HSE06 on r2SCAN geometries predicts that a Ga atom (bonded to 4 O; 3.72 Å from the defect) at an O vacancy holding two H (charge 0; as two H on metals; the missing O was bonded to 2 In and 1 Ga; nearest metals Ga at 1.7 Å, In at 2.2 Å, In at 2.2 Å, In at 3.6 Å and Ga at 3.7 Å) in indium gallium oxide (amorphous, 1 In per 1 Ga) (remark: such values missed their lab check; a learned potential made the glass; the sign means little, as η is near 1) has a quadrupole coupling C_Q of ⁷¹Ga of -20.0 MHz. rev-vdW-DF2 predicts that CH3CH2I* → CH3CHI* + H* on Ru(0001) precovered with 9.8 O/nm² (slab area 1.02 × 10⁻¹⁴ cm² per cell) (remark: the layer rearranges into a higher form than its reference, and a lower one may exist) has a C-H distance in the transition state (breaking bond) of 1.45 Å, a magnitude of the transition state's imaginary frequency (rigid slab) of 700 cm-1, a net Bader charge on the adsorbate in the transition state of 0.20 e and a zero-point correction to the forward barrier of -0.15 eV. r²SCAN gives C on B's site next to N on B's site in h-BN (P63/mmc) (at the measured lattice, charge -1, C1 symmetry, atom: the defect's C, with 3 N as neighbours) (remark: the structure may be metastable in r2SCAN) a single-atom (Einstein) wavenumber (stiffest axis, with all other atoms held) of 1292 cm-1, a single-atom (Einstein) wavenumber (middle axis, with all other atoms held) of 1044 cm-1 and a single-atom (Einstein) wavenumber (softest axis, with all other atoms held) of 638 cm-1. BEEF-vdW on rev-vdW-DF2 geometries predicts that an ordered monolayer of the phosphonic acid C12H11O3P (R-PO(OH)2 → RPO3H* + H*, R = biphenyl-4-yl, H* on a surface anion) on adsorbate-free AlN(10-10) (remark: not checked against measurements; a small difference, which magnifies errors; at one density or more, protons moved, so the layer isn't quite the equation's product; at one density or more, the molecules pull a cation off the surface, and may etch it) has a reaction energy per added molecule (on going from 3.24 to 4.32 per nm², negative if favourable) of -2.2 eV.